Computed values

PBEsol gives Sc6ZnAl5 (space group No. 65) a density of states within about 0.4 eV of the Fermi level of 0.508 states/eV per atom.
PBEsol gives NpH2 (space group Fm-3m) (remark: not the ground state) a density of states within about 0.4 eV of the Fermi level of 1.496 states/eV per atom, a spin polarisation near the Fermi level of 76.45 % and a largest spin moment on one atom of 2.901 μB.
BLYP gives Sr on the Ba site in Ba3Nb4O12 (space group No. 229) (1 in 6) (remark: doubtful) a density of states within about 0.4 eV of the Fermi level of 0.176 states/eV per atom.
r2SCAN gives SrTaIr (space group P4/nmm) a density of states within about 0.4 eV of the Fermi level of 0.722 states/eV per atom.